Calculated properties

According to DFT (PBEsol), TiBiS2 (P-6m2) has an electronic DOS in a window of about ±0.2 eV centered on the Fermi energy of 0.688 states/eV per atom, a mean Fermi velocity ⟨v_F⟩ of 4.003 10⁵ m/s, a spin polarization around the Fermi energy of -2.04 % and a largest single-site spin moment (m_max) of 0.143 μB.

According to hybrid DFT (HSE06), Cd2Cu2SiGe (P-6m2, #187) has an electronic DOS in a window of about ±0.2 eV centered on the Fermi energy of 0.316 states/eV per atom, a Hill-averaged shear modulus G_H of 23.25 GPa, a Hill Young's modulus E_H of 63.49 GPa, a C11 of 154.6 GPa, a C12 of 74.04 GPa and a C13 of 48.53 GPa.

According to DFT (PBEsol), MgNb2Ni3 (P4/mmm, #123) has an electronic DOS in a window of about ±0.2 eV centered on the Fermi energy of 0.697 states/eV per atom.

At the DFT (LDA) level, Cu4P (I4/m, #87) (on the lattice of Cu4As) shows an electronic DOS in a window of about ±0.2 eV centered on the Fermi energy of 0.309 states/eV per atom.

At the BLYP level, TaNb2 (Cmcm, #63) shows an electronic DOS in a window of about ±0.2 eV centered on the Fermi energy of 1.630 states/eV per atom.

According to DFT (PBEsol), CaMg2Cu4 (I4/mmm, #139) has an electronic DOS in a window of about ±0.2 eV centered on the Fermi energy of 0.341 states/eV per atom.

At the HISS level, Tl4GeBi2S (I-42m) shows an electronic DOS in a window of about ±0.2 eV centered on the Fermi energy of 0.068 states/eV per atom.

According to AM05, ScPtAg2 (P4/mmm, #123) (at 10 GPa) has an electronic DOS in a window of about ±0.2 eV centered on the Fermi energy of 0.662 states/eV per atom and a mean Fermi velocity ⟨v_F⟩ of 4.236 10⁵ m/s.